Task: estimate the PET-MAD-S 1.6+D3(BJ) (machine-learned potential) result for HfPtS₄ (P2/m, No. 10).
Answer: formation enthalpy -1.1 eV atom⁻¹

Task: estimate the DFT (PBE) result for Sc2VN3 (P-3m1) (remark: doubtful: it includes the strain energy of another functional's geometry).
Answer: formation enthalpy -1.6 eV atom⁻¹

Task: estimate the TPSS result for In₂GaAl₃P₆ (P31m, No. 157) (remark: doubtful: it includes the strain energy of another functional's geometry).
Answer: formation enthalpy -0.4 eV atom⁻¹

Task: estimate the DFT-LDA result for HfSSe (P3m1, No. 156) (remark: doubtful: it includes the strain energy of another functional's geometry).
Answer: formation enthalpy -1.5 eV atom⁻¹

Q: What does rVV10 give for a nanosheet of ThTe₂I₂ (C2/m, No. 12) (thickness 1 layer)?
A: The formation enthalpy is -1.1 eV atom⁻¹.

Task: estimate the DFT (PBEsol) result for Sn₃Si₄Ge (Cm, No. 8) (remark: doubtful: it includes the strain energy of another functional's geometry).
Answer: formation enthalpy 0.2 eV atom⁻¹

When GeO2 (phase not stated) is measured, the formation enthalpy is -580 kJ/mol (298 K).
Task: estimate the MACE-MPA-0 (machine-learned potential) result for GeO₂ (I4/mmm, No. 139).
Answer: formation enthalpy -1.7 eV atom⁻¹

Q: What does MACE-MPA-0+D3(BJ) (machine-learned potential) give for a nanosheet of Ge₂AsP?
A: The formation enthalpy is 0.1 eV atom⁻¹.

Q: What does rSCAN give for In₂NAs (Pmn2₁, No. 31) (remark: doubtful: it includes the strain energy of another functional's geometry)?
A: The formation enthalpy is 0.0 eV atom⁻¹.

Task: estimate the DFT (PBE) result for TiWAl₄ (Amm2, No. 38).
Answer: formation enthalpy -0.2 eV atom⁻¹

Q: What does SCAN give for a nanosheet of SnBiSbTe₄ (R3m, No. 160) (thickness 1 layer) (remark: doubtful: it includes the strain energy of another functional's geometry)?
A: The formation enthalpy is -0.1 eV atom⁻¹.

Task: estimate the DFT (PBEsol) result for Mg₂Zn₃O₅ (Imm2, No. 44).
Answer: formation enthalpy -2.0 eV atom⁻¹

Q: What does SevenNet-l3i5 (machine-learned potential) give for Ni2GeSi (Pmc21)?
A: The formation enthalpy is -0.4 eV atom⁻¹.

Task: estimate the DFT (PBEsol) result for AgCuIn₄ (I422, No. 97).
Answer: formation enthalpy 0.0 eV atom⁻¹

Q: What does r2SCAN meta-GGA give for NaTa₂O₆ (Fd3̄m, No. 227) (remark: doubtful: it includes the strain energy of another functional's geometry)?
A: The formation enthalpy is -2.6 eV atom⁻¹.

Q: What does DFT (PBE) give for Hf₄Sn₂SiGeO₁₆ (Pmmm, No. 47)?
A: The formation enthalpy is -2.6 eV atom⁻¹.

Q: What does r²SCAN+D3(BJ) give for Hf₃S₄Se₂ (C2/m, No. 12)?
A: The formation enthalpy is -1.8 eV atom⁻¹.

Task: estimate the DFT (PBEsol) result for SrCaCd₄Sb₄ (C2/m, No. 12).
Answer: formation enthalpy -0.5 eV atom⁻¹

Q: What does PET-OMat-S (machine-learned potential) give for Zr₄CN₃ (Pm3̄m, No. 221)?
A: The formation enthalpy is -1.6 eV atom⁻¹.

Task: estimate the r2SCAN meta-GGA result for Ba₂FeNbO₆ (P4/mmm, No. 123) (remark: not the ground state).
Answer: formation enthalpy -2.9 eV atom⁻¹

Q: What does r²SCAN+rVV10 give for CaMgCo₄O₈ (Amm2, No. 38)?
A: The formation enthalpy is -1.8 eV atom⁻¹.

Q: What does DFT-LDA give for BaAgAs (P6₃/mmc, No. 194)?
A: The formation enthalpy is -0.8 eV atom⁻¹.

Q: What does DFT (PBE) give for NbMoCr2N2 (P4mm)?
A: The formation enthalpy is -0.5 eV atom⁻¹.

Q: What does r²SCAN+D3(BJ) give for TiMoS₄ (P6̄m2, No. 187)?
A: The formation enthalpy is -1.2 eV atom⁻¹.

Q: What does PET-MAD-S 1.6 (machine-learned potential) give for In₃Ga₂AlAsN₅ (P3m1, No. 156)?
A: The formation enthalpy is -0.3 eV atom⁻¹.

Q: What does r2SCAN meta-GGA give for Zr₆FeTeS (P6̄, No. 174)?
A: The formation enthalpy is -0.7 eV atom⁻¹.

Task: estimate the DFT (PBE) result for SnGe (Pmma, No. 51) (remark: doubtful: it includes the strain energy of another functional's geometry).
Answer: formation enthalpy 0.1 eV atom⁻¹

Task: estimate the SCAN result for CsAsO₂ (Pbcm, No. 57) (remark: doubtful: it includes the strain energy of another functional's geometry).
Answer: formation enthalpy -1.7 eV atom⁻¹

Q: What does DFT (PBE) give for In₃Sb₃SeTe₅S₃ (Cm, No. 8) (remark: doubtful: it includes the strain energy of another functional's geometry)?
A: The formation enthalpy is -0.2 eV atom⁻¹.

Task: estimate the DFT (PBEsol) result for LuInAl2O6 (R3).
Answer: formation enthalpy -2.9 eV atom⁻¹

Task: estimate the WC result for InGaAl4N6 (Cm) (remark: doubtful: it includes the strain energy of another functional's geometry).
Answer: formation enthalpy -1.1 eV atom⁻¹

Task: estimate the rev-vdW-DF2 result for A15 V₃As (remark: doubtful: it includes the strain energy of another functional's geometry).
Answer: formation enthalpy -0.4 eV atom⁻¹